First-principles data

DFT-PBE predicts that phosphorus replacing tellurium (P_Te) (site 5 of 6) in a sheet of InSb3Te6 (P doping level: 16.7%) (remark: doubtful) has a vacuum work function of 5.01 eV.